{"formula": "monoclinic Al5Ga3P4As4", "sg": "Cm", "xc": "HSEsol", "electron effective mass m* [m₀]": 0.25}